First-principles data

Ta2V3Mn (R-3m, rhombohedral)
functional: r2SCAN
mean Bader atomic volume of tantalum: 17.0 Å³
mean Bader atomic volume of vanadium: 12.2 Å³
mean Bader atomic volume of manganese: 15.8 Å³